Computed values

When GaTa2Cl6 (C2/m) (at the lattice parameters of V2GaCl6) is calculated with rev-vdW-DF2, the DOS near E_F (about ±0.2 eV) is 0.081 states/eV per atom. When caesium hexafluoroiridate(IV) (Fm-3m) is calculated with TM, the DOS near E_F (about ±0.2 eV) is 0.907 states/eV per atom, the spin polarization ratio near the Fermi energy is -99.81 % and the largest on-site spin moment is 0.710 μ_B. When InAg7 (Pmmm) is calculated with vdW-DF3-opt2, the DOS near E_F (about ±0.2 eV) is 0.263 states/eV per atom. When FeCSi (C2/m) (at the lattice parameters of FeBSi) is calculated with r2SCAN, the DOS near E_F (about ±0.2 eV) is 0.351 states/eV per atom, the spin polarization ratio near the Fermi energy is -18.04 % and the largest on-site spin moment is 1.625 μ_B.